{"compound": "a free-standing (101) film of 6 cation layers cut from tetragonal (P42/nmc) ZrO2", "system": "indexed on a 3.6 × 3.6 × 5.2 Å cell, with 2 H2O taken up on each face, doped with 1 Ti for Zr per 45 Å² cell, dopants in the outermost cation layer", "method": "LDA on r2SCAN+rVV10 geometries", "remark": "the same calculation in r2SCAN+rVV10 missed its lab check", "energy of Ti segregation from the film's central layers (negative if exothermic) [eV per Ti]": -0.555}